crystal; theory; remark; result
loss of one Cl atom from adsorbed SiHCl to the W(110) surface, leaving SiH* and Cl*; rev-vdW-DF2; this method missed its lab check; activation barrier from the adsorbed reactant 0.45 eV
splitting of surface-bound NH into adsorbed hydrogen and nitrogen atoms on Co/Si-terminated CoSi2(110); rev-vdW-DF2; this method missed its lab check; activation barrier from the adsorbed reactant 1.66 eV
CHCHC(ads) → CHC(ads) + CH(ads) on mixed-terminated (Al/Sc) Al3Sc(111); RPBE//rev-vdW-DF2; the saddle has no imaginary mode on a rigid slab; activation barrier from the adsorbed reactant 1.42 eV
reaction NiCp(NO)* → Ni(NO)* + (Cp)* on Ni-terminated δ-Ni2Si(100) (axes b < a < c); r2SCAN+rVV10//rev-vdW-DF2; the same calculation in rev-vdW-DF2 missed its lab check; "activation barrier from the adsorbed reactant 1.20 eV; energy of the transition state relative to the gas-phase reactant -2.07 eV"
the reaction Ta(CH3)2* → Ta(CH2)(CH3)* + H* on Si-terminated TaSi2(10-12); rev-vdW-DF2; "this method missed its lab check; the barrier may be too low, as DFT didn't follow the whole path"; activation barrier from the adsorbed reactant 0.78 eV
loss of one H atom from adsorbed AlHF2 to the Mo(110) surface, leaving AlF2* and H*; r2SCAN+rVV10//rev-vdW-DF2; "the same calculation in rev-vdW-DF2 missed its lab check; a bond is so stretched that an adsorbate may be little more than its pieces"; activation barrier from the adsorbed reactant 0.03 eV
loss of one H atom from adsorbed CH3CN to the Ni(111) surface, leaving CH2CN* and H*; RPBE//rev-vdW-DF2; -; "activation barrier from the adsorbed reactant 1.11 eV; energy of the transition state relative to the gas-phase reactant 0.57 eV"
the reaction CH2NCH* → CH2NC* + H* on Cu(111); rev-vdW-DF2; this method missed its lab check; activation barrier from the adsorbed reactant 0.87 eV
the reaction CHCHO* → CHCO* + H* on Rh(211); RPBE//rev-vdW-DF2; -; activation barrier from the adsorbed reactant 1.16 eV
the reaction CH2C(C)O* → CH2CO* + C* on Pt(111); r2SCAN+rVV10//rev-vdW-DF2; the same calculation in rev-vdW-DF2 missed its lab check; activation barrier from the adsorbed reactant 0.62 eV
dissociation of adsorbed CH3CH into adsorbed CH3 and CH on the Al-terminated Al3Ti(110) surface; optB88-vdW//rev-vdW-DF2; the same calculation in rev-vdW-DF2 missed its lab check; activation barrier from the adsorbed reactant 1.32 eV
loss of one H atom from adsorbed RuH(PF2)(PF3) to the Ru(0001) surface, leaving Ru(PF2)(PF3)* and H*; RPBE//rev-vdW-DF2; -; activation barrier from the adsorbed reactant 0.23 eV